Simulation summary

Calculations on hexagonal TiIrSi (space group P-62m) with DFT-r2SCAN yield a density of states at the Fermi energy including spin-orbit interaction of 0.59 per eV per atom and an E_coh with spin-orbit coupling of 6.26 eV atom⁻¹. Calculations on rhombohedral ScHf2NbCo8 (space group R3m) with DFT-r2SCAN yield a density of states at the Fermi energy including spin-orbit interaction of 0.69 per eV per atom and an E_coh with spin-orbit coupling of 5.16 eV atom⁻¹.